1. m-ZrO2(001) with 7.5 bridging OH nm⁻², after Cl substitution of 5.6 OH nm⁻², removal of one surface atom as ZrCl4(g), 1.07 nm^2 surface supercell: RPBE//r2SCAN+rVV10 (remark: not checked against measurements; an upper bound) E_removal (easiest site found, any ligands from the surface) 0.10 eV
2. initially clean ZrN(100) after adsorption of 7.2 Br atoms per nm², removal of one surface atom as ZrBr4(g), 0.84 nm^2 surface supercell: rev-vdW-DF2//r2SCAN+rVV10 (remark: not checked against measurements; an upper bound) E_removal (easiest site found, any ligands from the surface) 4.61 eV
3. bare Pd(111) following oxygen adsorption, 22.9 × 10¹⁴ cm⁻² O added, removal of one surface atom as PdO(g), 0.79 nm^2 surface supercell: rev-vdW-DF2//r2SCAN+rVV10 (remark: not checked against measurements; a rebuilt layer, which a real surface needn't reach; an upper bound; its electronic state is in doubt; r2SCAN+rVV10's magnetism here may be an artefact) E_removal (easiest site found, any ligands from the surface) 5.28 eV
4. initially bare NiSi(010), in the setting Pnma, whose b is the shortest axis, after adsorbing 10.6 S per nm², removal of one surface atom as Ni(g), 1.13 nm² cell: r2SCAN+rVV10 (remark: not checked against measurements; a rebuilt layer, which a real surface needn't reach; an upper bound; the starting surface has a lower form) E_removal (easiest site found, any ligands from the surface) 5.79 eV
5. initially clean GaAs(110) after adsorption of 4.4 Br atoms per nm², removal of one surface atom as GaBr(g), 1.35 nm^2 surface supercell: rev-vdW-DF2//r2SCAN+rVV10 (remark: not checked against measurements; a rebuilt layer, which a real surface needn't reach; an upper bound) E_removal (easiest site found, any ligands from the surface) 2.54 eV
6. AlN(10-10) carrying 8.6 × 10¹⁴ HF cm⁻² on a termination of one OH per top Al and one H per top N, removal of one surface atom as AlF3(g), 0.93 nm^2 surface supercell: RPBE//r2SCAN+rVV10 (remark: not checked against measurements; a rebuilt layer, which a real surface needn't reach; an upper bound; the starting surface has a lower form) E_removal (easiest site found, any ligands from the surface) 2.33 eV
7. (001) surface of monoclinic WO3, bare at first, then loaded with 3.7 HCl per nm², removal of one surface atom as WO2Cl2(g), 1.08 nm^2 surface supercell: r2SCAN+rVV10 (remark: not checked against measurements; an upper bound) E_removal (easiest site found, any ligands from the surface) 4.14 eV
8. surface obtained by adsorbing 1.5 HBr per nm² on the bare (111) face of bixbyite-structured Y2O3, removal of one surface atom as H2O(g), 1.94 nm^2 surface supercell: r2SCAN+rVV10 (remark: not checked against measurements; an upper bound) E_removal (easiest site found, any ligands from the surface) 3.51 eV
9. initially bare Al(100), after adsorbing 0.8 I per nm², removal of one surface atom as AlI(g), 1.27 nm² cell: RPBE//r2SCAN+rVV10 (remark: not checked against measurements; an upper bound) E_removal (easiest site found, any ligands from the surface) 1.73 eV
10. I adsorbed on clean Ge(100)-p(2×2) with tilted dimers, 9.4 atoms/nm², removal of one surface atom as GeI4(g), 1.28 nm^2 surface supercell: RPBE//r2SCAN+rVV10 (remark: not checked against measurements; a rebuilt layer, which a real surface needn't reach; an upper bound) E_removal (easiest site found, any ligands from the surface) -0.46 eV
11. α-quartz SiO2(10-10) with 7.6 vicinal silanols per nm², after replacing 5.3 OH per nm² by Cl, removal of one surface atom as SiCl4(g), 1.31 nm^2 surface supercell: RPBE//r2SCAN+rVV10 (remark: not checked against measurements; an upper bound) E_removal (easiest site found, any ligands from the surface) 5.11 eV
12. 4H-SiC(0001) surface with every top-layer Si capped by one H, after 3.1 H per nm² are exchanged for I, removal of one surface atom as SiI(g), 0.98 nm^2 surface supercell: HSE06//r2SCAN+rVV10 (remark: not checked against measurements; an upper bound; on the hexagonally stacked one of this polytype's two terraces) E_removal (easiest site found, any ligands from the surface) 9.11 eV
13. bare W(100), removal of one surface atom as W(g), 0.80 nm² cell: RPBE//r2SCAN+rVV10 (remark: not checked against measurements; an upper bound; r2SCAN+rVV10's magnetism here may be an artefact) E_removal (easiest site found, any ligands from the surface) 7.91 eV
14. bare Ru(10-10) following chlorine adsorption, 8.7 × 10¹⁴ cm⁻² Cl added, removal of one surface atom as RuCl3(g), 0.92 nm^2 surface supercell: RPBE//r2SCAN+rVV10 (remark: not checked against measurements; an upper bound; its electronic state is in doubt; r2SCAN+rVV10's magnetism here may be an artefact) E_removal (easiest site found, any ligands from the surface) 4.91 eV
15. bare Nb(110) following fluorine adsorption, 19.6 × 10¹⁴ cm⁻² F added, removal of one surface atom as NbF5(g), 0.92 nm^2 surface supercell: RPBE//r2SCAN+rVV10 (remark: not checked against measurements; a rebuilt layer, which a real surface needn't reach; an upper bound) E_removal (easiest site found, any ligands from the surface) -0.31 eV
16. bare Mo(211) following bromine adsorption, 8.3 × 10¹⁴ cm⁻² Br added, removal of one surface atom as MoBr4(g), 0.97 nm^2 surface supercell: r2SCAN+rVV10 (remark: not checked against measurements; an upper bound; r2SCAN+rVV10's magnetism here may be an artefact) E_removal (easiest site found, any ligands from the surface) 8.56 eV
17. bare buckled-dimer Si(100), p(2×2) cell, following HCl adsorption to 5.1 × 10¹⁴ molecules cm⁻², removal of one surface atom as SiCl4(g), 1.18 nm^2 surface supercell: r2SCAN+rVV10 (remark: not checked against measurements; a rebuilt layer, which a real surface needn't reach; an upper bound) E_removal (easiest site found, any ligands from the surface) 2.90 eV
18. restructured, hydroxylated tetragonal-phase SrTiO3(001) slab, SrO-terminated, with OH bridging pairs of Sr and lattice OH, 6.6 OH per square nanometre swapped for F, removal of one surface atom as SrF2(g), 1.21 nm^2 surface supercell: HSE06//r2SCAN+rVV10 (remark: not checked against measurements; an upper bound) E_removal (easiest site found, any ligands from the surface) 3.59 eV
19. (010) surface of α-MoO3 with 10.8 HCl per nm² adsorbed on the clean surface, removal of one surface atom as H2O(g), 1.29 nm^2 surface supercell: rev-vdW-DF2//r2SCAN+rVV10 (remark: not checked against measurements; a rebuilt layer, which a real surface needn't reach; an upper bound; the slab may be too thin) E_removal (easiest site found, any ligands from the surface) 0.61 eV
20. previously adsorbate-free (110) face of rutile-structure GeO2 loaded with 3.7 HCl per square nanometer, removal of one surface atom as GeCl4(g), 1.07 nm^2 surface supercell: HSE06//r2SCAN+rVV10 (remark: not checked against measurements; an upper bound; sensitive to the slab's thickness) E_removal (easiest site found, any ligands from the surface) 3.59 eV
21. β-Si3N4(10-10) after N → 3 Br substitution at 3.0 sites/nm² on the clean surface, removal of one surface atom as SiBr4(g), 1.32 nm^2 surface supercell: r2SCAN+rVV10 (remark: not checked against measurements; a rebuilt layer, which a real surface needn't reach; an upper bound; this coverage is unstable against its neighbours, or a lower structure was missed) E_removal (easiest site found, any ligands from the surface) 5.92 eV